Q: What does DFT-LDA give for the (10-10) surface plane of calcium zinc germanide CaZnGe (P-62m, No. 189) (17.9 Å thick film)?
A: The N(E) within ~0.2 eV of EF is 0.215 states/eV per atom.

Task: estimate the HSE06 hybrid DFT result for the (101) surface plane of Ti3MoCu2 intermetallic (P4/mmm, No. 123) (11.8 Å thick film) (remark: doubtful: it includes the strain energy of another functional's geometry).
Answer: specific surface energy 2.3 J m⁻²

Task: estimate the optPBE-vdW result for an ultrathin sheet of copper molybdenum selenide Cu2MoSe4 (P-42m, No. 111) (layer number N = 1).
Answer: computed Eg 0.9 eV

Task: estimate the optB88-vdW result for the (010) surface plane of rubidium indium phosphide RbInP (C2/m, No. 12) (6.2 Å thick film).
Answer: valence band maximum below the vacuum level 3.0 eV

Task: estimate the DFT (PBEsol) result for S substituting for O (site 1 of 3) in ZnSiO3 (Ibam) (1 in 24).
Answer: energy of substitution 2.8 eV

Q: What does HSE06 hybrid DFT give for Y-site Pb in 2H-YCuO2 (1/8 substitution)?
A: The computed maximum bandgap in the neighbourhood of the Fermi energy is 2.959 eV and the computed occupied-unoccupied gap is 0.000 eV.
As measured, undoped YCuO2 (phase not stated) has an optical gap of 3.5 eV.

Task: estimate the HSE06 hybrid DFT result for the (010) surface plane of strontium iron tantalum oxide Sr2FeTaO6 (P21/c, No. 14) (5.6 Å thick film) (remark: not the ground state).
Answer: average nearest-neighbor distance 1.984 Å, slab thickness d between the centres of the outermost atoms 4.738 Å and shortest nearest-neighbor distance 1.800 Å

Q: What does DFT (PBEsol) give for Ni2AuZn intermetallic (P4/mmm, No. 123)?
A: The compression modulus is 186 GPa.

Q: What does HLE17 give for the (001) surface plane of MoIr2 intermetallic (I41/amd, No. 141) (5.8 Å thick film)?
A: The E_vac − EF is 5.3 eV.

Q: What does DFT (PBEsol) give for Li-site Pd in ferroelectric LiNbO3 (1/14 substitution)?
A: The total spin magnetic moment of the cell is 1 μ_B and the maximum atom-resolved spin moment is 0.696 μ_B.

Task: estimate the DFT (PBEsol) result for the (010) surface of Ti4Ni2P3 (Amm2) (10.7 Å film) (remark: doubtful: the smearing may have much effect on the result).
Answer: E_vac − EF 3.7 eV

Task: estimate the HSE06 hybrid DFT result for a thin film exposing the (110) face of Zr2MnRh intermetallic (approximately 11 Å thick, with Fe on the outermost Mn sites).
Answer: computed Eg 0.0 eV

Q: What does r2SCAN+D3(BJ) give for Ca2CdO3 (Immm)?
A: The volume per atom is 13 Å^3/atom.

Q: What does DFT (PBEsol) give for VNi2Ge (P21/m)?
A: The formation energy from the elements is -0.3 eV atom⁻¹.

Q: What does r2SCAN+SOC give for a neutral vacancy on the C sublattice (next to 6 V) in zirconium vanadium carbide Zr3V2C5 (R-3m, No. 166) (40 atoms/cell)?
A: The N(E) within ~0.4 eV of EF is 0.310 states/eV per atom.

Task: estimate the DFT (PBEsol) result for a neutral vacancy on the Mg sublattice in calcium magnesium fluoride CaMgF4 (C2/c, No. 15) (24-site supercell, all Δμ = 0 relative to the elemental phases) (remark: doubtful).
Answer: E_f 12.4 eV

Task: estimate the r2SCAN meta-GGA result for Si-site As in B2 FeSi (1/16 substitution).
Answer: unit cell dimension a 2.742 Å, ⟨d⟩ from the doped site to its 8 NNs 2.391 Å and per-atom volume change ΔV/V0 1.576 %

Q: What does r2SCAN meta-GGA give for a neutral vacancy on the Cl sublattice (5-fold site) in francium copper chloride FrCuCl3 (C2/c, No. 15) (30 atoms/cell)?
A: The total spin magnetic moment of the cell is 5 μ_B and the maximum atom-resolved spin moment is 0.576 μ_B.

Task: estimate the DFT-LDA result for the hafnium tantalum carbide HfTa3C2 (P-3m1, No. 164).
Answer: N(E) within ~0.4 eV of EF 0.554 states/eV per atom

Q: What does DFT (PBEsol) give for As-site Sn (site 2 of 3) in calcium titanium nickel arsenide Ca2TiNi3As4 (C222, No. 21) (1/12 substitution)?
A: The N(E) within ~0.4 eV of EF is 0.492 states/eV per atom.

Task: estimate the HISS result for the V4InC2Sb(11-20) surface (P-6m2, No. 187) (7.7 Å thick film).
Answer: computed Eg 0.0 eV

Q: What does BEEF-vdW give for P-site Si (next to 4 Al) in In3Al3P2As4 (P3m1, No. 156) (1/6 substitution) (remark: doubtful)?
A: The total spin magnetic moment of the cell is 0.284 μ_B and the maximum atom-resolved spin moment is 0.022 μ_B.

Q: What does HISS give for the (010) surface of Mg2La3Pt2AuIn (Amm2) (6.6 Å film)?
A: The N(E) within ~0.2 eV of EF is 0.600 states/eV per atom.

Task: estimate the r2SCAN meta-GGA result for the (101) surface plane of TiPtAu intermetallic (P4/nmm, No. 129) (9.3 Å thick film).
Answer: N(E) within ~0.2 eV of EF 0.640 states/eV per atom

Q: What does PET-OMat-S (machine-learned potential) give for FeAsP (P2/m, No. 10)?
A: The volume per atom is 14 Å^3/atom.

Q: What does GAM give for IrSn2 intermetallic (Fm-3m, No. 225)?
A: The N(E) within ~0.4 eV of EF is 0.446 states/eV per atom.

Task: estimate the HSE06 hybrid DFT result for Ga substituting for Ir in Nb3Ir (Pm-3n) (1 in 8).
Answer: energy of substitution 1.4 eV

Task: estimate the r2SCAN meta-GGA result for In substituting for Pb (site 4 of 4) in MgPb4S2Se3 (Cm) (1 in 12).
Answer: energy of substitution 0.7 eV

Task: estimate the DFT (PBEsol) result for a neutral vacancy on the Sr sublattice in strontium gold germanide SrAu3Ge (C2/m, No. 12) (30-site supercell, all Δμ = 0 relative to the elemental phases).
Answer: E_f 3.4 eV

Q: What does DFT-LDA give for the Cs2In2As2O(110) surface (C2/m, No. 12) (12.1 Å thick film)?
A: The valence band maximum below the vacuum level is 3.5 eV.

Task: estimate the MACE-MPA-0 (machine-learned potential) result for Al-site Cu in fluorite-type PtAl2 (Fm-3m, No. 225) (1/16 substitution).
Answer: energy of substitution 1.4 eV

Task: estimate the r2SCAN meta-GGA result for MgLaGa2Al intermetallic (I-4m2, No. 119).
Answer: volume per atom 21 Å^3/atom